Calculated properties

With binary-encounter-Bethe (BEB) theory on Hartree-Fock orbitals with an ωB97M-V threshold, we obtain for gaseous YCp2(SiH3) (name: bis(cyclopentadienyl)(silyl)yttrium) (remark: not checked against measurements) an electron-impact TICS at 50 eV of 29.2 Å², an electron-impact TICS at 70 eV of 30.3 Å², an electron-impact TICS at 100 eV of 29.0 Å², an electron-impact TICS at 200 eV of 22.5 Å², an electron-impact TICS at 500 eV of 13.0 Å² and an electron-impact TICS at 1000 eV of 7.83 Å².
Calculations on gaseous Hf(EtCp)(NMe2)3 (name: tris(dimethylamido)(ethylcyclopentadienyl)hafnium) with binary-encounter-Bethe (BEB) theory on G0W0 levels//ωB97X-D3(BJ) (remark: not checked against measurements) yield an electron-impact TICS at 50 eV of 48.0 Å², an electron-impact TICS at 70 eV of 50.3 Å², an electron-impact TICS at 100 eV of 48.6 Å², an electron-impact TICS at 200 eV of 38.1 Å², an electron-impact TICS at 500 eV of 22.2 Å² and an electron-impact TICS at 1000 eV of 13.4 Å².
With binary-encounter-Bethe (BEB) theory on G0W0 levels//ωB97X-D3(BJ), we obtain for gaseous MnMe (name: methylmanganese) (remark: not checked against measurements; a ground state's spin is unsure) an electron-impact TICS at 50 eV of 7.41 Å², an electron-impact TICS at 70 eV of 7.63 Å², an electron-impact TICS at 100 eV of 7.40 Å², an electron-impact TICS at 200 eV of 6.01 Å², an electron-impact TICS at 500 eV of 3.68 Å² and an electron-impact TICS at 1000 eV of 2.28 Å².
Calculations on gaseous Rh(dmae)2 (name: bis(2-dimethylaminoethoxo)rhodium) with binary-encounter-Bethe (BEB) theory on G0W0 levels//ωB97X-D3(BJ) (remark: not checked against measurements) yield an electron-impact TICS at 50 eV of 38.8 Å², an electron-impact TICS at 70 eV of 41.1 Å², an electron-impact TICS at 100 eV of 40.2 Å², an electron-impact TICS at 200 eV of 32.3 Å², an electron-impact TICS at 500 eV of 19.1 Å² and an electron-impact TICS at 1000 eV of 11.7 Å².
With binary-encounter-Bethe (BEB) theory on G0W0 levels//ωB97X-D3(BJ), we obtain for gaseous HfH3 (name: hafnium trihydride) (remark: not checked against measurements) an electron-impact TICS at 50 eV of 7.13 Å², an electron-impact TICS at 70 eV of 7.03 Å², an electron-impact TICS at 100 eV of 6.49 Å², an electron-impact TICS at 200 eV of 4.83 Å², an electron-impact TICS at 500 eV of 2.71 Å² and an electron-impact TICS at 1000 eV of 1.62 Å².
With binary-encounter-Bethe (BEB) theory on G0W0 levels//ωB97X-D3(BJ), we obtain for gaseous Zr(NMe2)4 (name: tetrakis(dimethylamido)zirconium (TDMAZ)) (remark: not checked against measurements) an electron-impact TICS at 50 eV of 39.2 Å², an electron-impact TICS at 70 eV of 41.2 Å², an electron-impact TICS at 100 eV of 39.9 Å², an electron-impact TICS at 200 eV of 31.4 Å², an electron-impact TICS at 500 eV of 18.3 Å² and an electron-impact TICS at 1000 eV of 11.1 Å².
Calculations on gaseous Ta(NtBu)F (name: (tert-butylimido)fluorotantalum) with binary-encounter-Bethe (BEB) theory on G0W0 levels//ωB97X-D3(BJ) (remark: not checked against measurements; spin-contaminated) yield an electron-impact TICS at 50 eV of 19.5 Å², an electron-impact TICS at 70 eV of 20.5 Å², an electron-impact TICS at 100 eV of 19.9 Å², an electron-impact TICS at 200 eV of 15.9 Å², an electron-impact TICS at 500 eV of 9.38 Å² and an electron-impact TICS at 1000 eV of 5.70 Å².
With binary-encounter-Bethe (BEB) theory on Hartree-Fock orbitals with an ωB97M-V threshold, we obtain for gaseous Ni(PH3) (name: (phosphine)nickel) (remark: not checked against measurements; its ionization threshold is unsure) an electron-impact TICS at 50 eV of 9.19 Å², an electron-impact TICS at 70 eV of 9.79 Å², an electron-impact TICS at 100 eV of 9.80 Å², an electron-impact TICS at 200 eV of 8.51 Å², an electron-impact TICS at 500 eV of 5.62 Å² and an electron-impact TICS at 1000 eV of 3.61 Å².